Simulation summary

1. β-Ga2O3 (C2/m): r2SCAN electron effective mass 0.27 m_e [measured: electron mass = 0.28 m_e (β, isotropic average, n-type, optical Hall effect)]
2. BeZn3Te4 (No. 215): r2SCAN electron effective mass 0.26 m_e